First-principles data

Compound  Case  Method  Remark  IR intensity per cell with the field normal to the surface [km/mol]
AlN(10-10), with one NH2 on each top Al and one H on each top N  band of the N-C stretch of CH3 bonded to N (mixed with the C-C stretch of CH3 bonded to C; the 2nd highest in wavenumber of 3 such; one mode per cell) at the reacting site after the step N-H* + Hf(NEtMe)4 → N-Hf(NEtMe)3* + HNEtMe, 0.9 nm² cell  rev-vdW-DF2  not checked against measurements; the product may have lower forms  4.2